DFT results

Crystal & Symmetry & Theory & Calculated band gap [eV] \\
\hline
InY$_{2}$N$_{3}$ & No. 164 & HSE06+D3(BJ)-ATM & 2.33 \\